| Compound | Space group | System | Functional | Remark | Result |
|---|---|---|---|---|---|
| SiH₄* → SiH₃* + H* step on CsCl-type RuSi(110) with Ru/Si termination and a tmm precoverage of 2.1 nm⁻² | - | 0.97 nm² cell, tmm: trimethylenemethane | rev-vdW-DF2 | not checked against measurements; it may split as it lands | reaction energy at infinite separation of the adsorbed species -0.16 eV |
| monoclinic ZrO₂ | P2₁/c, #14 | complex of a silicon-on-zirconium substitution and a strontium-on-zirconium substitution, charge -2, atom: Si with 4 O at 1.61 to 1.69 Å, part of the defect | HSE06 ΔSCF on r²SCAN geometries | such values missed their lab check; the frozen core may make Si's shifts 10 to 20% too large | Si 2p BE shift referenced to the silicon-on-zirconium defect with charge 0 -0.70 eV |
| amorphous indium gallium zinc oxide with an atomic ratio of In:Ga:Zn = 10:1:1 | - | O atom (bonded to 3 In and 1 Zn; 3.37 Å from the defect) at an O vacancy holding one H (charge -1; as H on metal; the missing O was bonded to 3 In and 1 Zn; nearest metals In at 2.1 Å, In at 2.1 Å, Zn at 2.2 Å, In at 2.6 Å and Zn at 3.7 Å) | DFT (r2SCAN) | not checked against measurements; a learned potential made the glass; it may ionize in a larger cell; metals trap two of the electrons, and in HSE06 such forms are almost never as stable as charge +1; without the cell's charged background, about 0.2 eV higher per unit of positive charge; with the core hole its sign may differ | initial-state O 1s binding energy relative to the average for oxygen in the defect-free film -0.05 eV; O 1s BE shift (initial state only, same atom, defective minus pristine) -0.28 eV |
| SiC | P6₃mc, #186 | substitutional Mo on the Si site at the C core of the basal 90° Shockley partial dislocation, 4H polytype, Burgers vector 1/3⟨1-100⟩, line along ⟨11-20⟩, glide plane (0001), core structure: glide set, with the double-period reconstruction, one defect per 12.3 Å of line | DFT (r2SCAN) | not checked against measurements; an electronic state is unsure | charge transition level ε(0/-1) at the dislocation core, relative to the bulk VBM 1.58 eV; charge transition level ε(+2/+1) in the bulk, relative to the VBM 0.33 eV; charge transition level ε(+1/0) in the bulk, relative to the VBM 0.88 eV |
| Mo | Im-3m, #229 | random distribution of I on the Mo sublattice, defect-to-lattice-site ratio 6.0:100 | LDA on PBEsol geometries | - | N(E_F) 0.65 states/(eV atom) |
| diamond (C) | - | substitutional oxygen dopant, spin state with total moment 1 μB for defect charge -1 and 0 μB for defect charge -2 | hybrid DFT (HSE06) | - | ε(−2/−1) − E_v 5.18 eV; E_c − ε(−2/−1) 0.12 eV |
| amorphous In₂O₃ | - | In atom (bonded to 5 O; 3.66 Å from the defect) at interstitial H (charge +1; as a hydroxyl; nearest metals In at 2.6 Å, In at 2.6 Å, In at 2.6 Å, In at 2.7 Å and In at 2.8 Å) | DFT (r2SCAN) | not checked against measurements; a learned potential made the glass; without the cell's charged background, about 0.2 eV higher per unit of positive charge; with the core hole its sign may differ | initial-state In 1s binding energy relative to the average for indium in the defect-free film -0.11 eV; In 1s BE shift (initial state only, same atom, defective minus pristine) 0.17 eV |
| slab of orthorhombic Hf₀.₅Zr₀.₅O₂ between the (001) faces of two tungsten electrodes, with a further 6.0 O atoms per square nanometre | - | Hf atom (bonded to 6 O at 2.01 to 2.23 Å; 2.1 Å from the defect's centre; 3.1 Å into the orthorhombic Hf0.5Zr0.5O2 from the electrode's outer plane that the polarization points away from) at an O vacancy (1.4 Å outside the electrode's outer plane that the polarization points away from) in a stack | PBEsol ΔSCF on r²SCAN geometries | atoms' shifts narrowly missed their lab check; one small model of the interface; the stack has a lower, rebuilt form; atoms move off their sites; the defect has rebonded away from its first site; the frozen core made Hf's shifts 21% too large in test molecules | change in the same atom's Hf 4f binding energy on introducing the defect -0.21 eV; initial-state Hf 4f binding energy shift relative to the same atom in the defect-free structure -0.06 eV; final-state (screening) contribution to the Hf 4f binding energy shift relative to the same atom in the defect-free structure -0.15 eV |
| hexagonal BN | - | complex of a carbon-on-boron substitution and a magnesium-on-boron substitution, at the measured lattice, charge -1, spin 1/2, about C1 symmetry, nucleus: Mg with 4 N at 1.88 to 2.23 Å, part of the defect, 2.75 Å from the atom with the most spin | hybrid DFT (HSE06) | this charge is never the stable one; the isotropic part lacks core polarization | smallest-magnitude principal value of the ²⁵Mg hyperfine tensor -5.63 MHz; intermediate-magnitude principal value of the ²⁵Mg hyperfine tensor -5.73 MHz; principal value of A(²⁵Mg) with the greatest magnitude -7.53 MHz |
| gaseous RhH(EtCp)(SH)(CO) | - | - | ωB97X-D3(BJ) | - | net dipole moment 4.18 D |
| gas-phase dissociative electron attachment e⁻ + Zr(NHMe)(NMe2)3 → Zr(NMe2)3⁻ + NHMe | - | - | PBE0-D3(BJ)//ωB97X-D3(BJ) | not checked against measurements | thermodynamic threshold energy at 0 K 3.76 eV |
| W | Im-3m, #229 | ordered alloy with Ni substituting for 1 of 16 W atoms, neutral W₁₅Ni supercell, space group Pm-3m | RPBE | - | average lattice parameter a referred to the host unit cell 3.180 Å |
| amorphous In-Ga mixed oxide with a molar In-to-Ga ratio of 1:5 | - | O atom (bonded to 3 Ga at 1.86 to 1.88 Å) (the 3rd highest in coupling of 3 such), no defects, quench #4 | DFT (r2SCAN) | such values missed their lab check; a learned potential made the glass | C_Q (e²qQ/h) of ¹⁷O 5.40 MHz; electric-field-gradient (EFG) asymmetry η 0.18 |
| Ni2Si | Pnma | Mo on Ni's site, the lowest of the inequivalent sites, rich limits set by the pure elements or spontaneous vacancies, ignoring other compounds | optB86b-vdW on r²SCAN geometries | not checked against measurements | defect formation energy of dissolved Mo, Ni-rich chemical potentials, bulk Mo reference 0.93 eV; defect formation energy of dissolved Mo, Si-rich chemical potentials, bulk Mo reference 0.12 eV |
| near-interfacial In_i defect in an a-Al₂O₃/a-InGaZn₄O₇ stack | - | 1.6 Å into the amorphous InGaZn4O7 from interface 2, bonded to 5 O at charge +3, bonded to 4 O + 1 Zn at charge +1, Fermi level at the VBM of amorphous InGaZn4O7, against tetragonal In | HISS | one site in one model; includes a wider rearrangement of the stack; the defect moves or rebonds away from this site; not converged with the cell's size; its depth differs with its charge; a hybrid's energy for a metal is a doubtful reference; not checked against measurements | formation energy (q = +3) -8.06 eV |
| MgO(100) (clean surface) | - | surface Mg atom (bonded to 5 O, and to B of the adsorbate; level with the adsorbate-free surface's top heavy atom; one of 2 alike) beside reacted B2H6 (rearranged), surface coverage 0.71 nm⁻² | PBEsol ΔSCF on r²SCAN+rVV10 geometries | its lab check passed, but had no case like this; other products may be lower | magnesium 2p3/2 core-electron binding energy shift (ΔCEBE) from the same level in the substrate 0.75 eV |
| MoO₂Cl₂/SiH₂Cl₂ thermal ALD of Mo₅Si₃ (MoO₂Cl₂ dosed first) on Si-terminated Mo₅Si₃(110) | - | doses: 10 Pa for 2 s then 100 Pa for 10 s, with 5 s purges | a mean-field microkinetic model on rev-vdW-DF2 (worse than guessing on published processes) | this model missed its lab check; some by-products' volatility is assumed; saturation is unsure, as dense layers rebuild the surface; no growth of Mo5Si3, with solid SiO2 favoured; that may be false, as this functional puts deposition too far uphill | net Mo deposition per ALD cycle at 100 °C 0.00 atoms/nm²; net Si deposition per ALD cycle at 100 °C 0.00 atoms/nm²; net Mo deposition per ALD cycle at 200 °C 0.00 atoms/nm²; net Si deposition per ALD cycle at 200 °C 0.00 atoms/nm²; net Mo deposition per ALD cycle at 300 °C 0.00 atoms/nm²; net Si deposition per ALD cycle at 300 °C 0.0053 atoms/nm² |
| CH₃CH₂O adsorbed on Ru(0001) precovered with 2,3-dimethylbutadiene at 1.3 molecules per nm² | - | 1.59 nm² cell, dmbd: 2,3-dimethylbutadiene | rev-vdW-DF2 | - | net adsorbate charge (Bader partitioning of the electron density) -0.51 e; work function shift upon adsorption -0.23 eV; maximum harmonic vibrational wavenumber of the adsorbate 3000 cm-1 |
| Rh | Fm-3m | dissolved Os | DFT (r2SCAN) | this method missed its lab check on differences between solutes | Q_vac (equilibrium, from the most stable site) 4.41 eV |
| otherwise H-terminated Si(001)-2×1 | - | band of the bend of GeH bonded to Ge and two Si (2 modes per cell) at the reacting site after the step Ge2H6(g) → Ge2H5* + H* (at the two atoms of one dimer (bare Ge and bare Ge)), cell area 2.4 nm² | r²SCAN+rVV10 | the product may have lower forms | ω_harm (lowest mode of the band) 557 cm-1; harmonic wave number of the uppermost mode in the band 571 cm-1 |
| deprotonation of [As(C₂O₄)(OH)(H₂O)] to [As(C₂O₄)(OH)₂]⁻ and H⁺ in aqueous solution | - | ligand, in any protonation state: oxalate | r²SCAN-D4/SMD//B3LYP-D4 with 12 explicit outer waters | the same calculation in ωB97M-V/SMD missed its lab check; the method's mean absolute error on like measurements is 2.6 log units | dissociation constant (pKa, 25 °C) -4.1 |
| amorphous indium gallium zinc oxide with an atomic ratio of In:Ga:Zn = 5:1:3 | - | O atom (of a hydroxyl; neighbours Zn at 2.04 Å (which has 4 O), Zn at 2.04 Å (4 O), In at 2.26 Å (6 O); H at 0.978 Å; 0.98 Å from the defect) at interstitial H (charge -1; as a hydroxyl; nearest metals Zn at 2.6 Å, In at 2.6 Å, Ga at 2.6 Å, Zn at 2.6 Å and Ga at 2.7 Å) | LAK ΔSCF on r²SCAN geometries | a learned potential made the glass; it may ionize in a larger cell; metals trap two of the electrons, and in HSE06 such forms are almost never as stable as charge +1; includes a lasting rearrangement of the glass; without the cell's charged background, about 0.2 eV higher per unit of positive charge | O 1s binding energy relative to the average for oxygen in the defect-free film 1.17 eV |
| SiH2(NEt2)2 adsorbed on a free monolayer of WSe2 | - | coverage 0.66 per nm², intact | r²SCAN+rVV10 | not checked against measurements | electronic adsorption energy ΔE_ads, exothermic negative -0.67 eV |
| surface step CH₂CH(O)CCH* + O* → CHCCH(CH)O* + OH* on the (100) face of iridium | - | - | r²SCAN+rVV10//rev-vdW-DF2 | not checked against measurements | reaction energy at infinite separation of the adsorbed species -0.27 eV |